K3CuFe2O5 (P1) by r²SCAN+rVV10 → net magnetic moment μ 0.00 μ_B/atom
LiAgFeF$_{6}$ (C2/c) by r2SCAN → net magnetic moment μ 0.00 μ_B/atom
Li2AuF5 (C2/c) by r2SCAN → net magnetic moment μ 0.00 μ_B/atom
NaAgO (Cmme) by r2SCAN → net magnetic moment μ 0.00 μ_B/atom